[r2SCAN+SOC] orthorhombic CuSbTe (Pmn2₁), on the lattice of NiSbTe: density of states within about 0.2 eV of the Fermi energy = 0.380 states/eV per atom
[PBEsol] orthorhombic La₂CoAg₃Si₄ (C222) (remark: not the ground state): net magnetic moment μ = 0.1 μB per atom
[HSE06] cubic CoCu (Pm3̄m): net magnetic moment μ = 1.1 μB per atom
[PBEsol] tetragonal Zr₂TiCu (P4₂/mmc): bulk modulus B = 115 GPa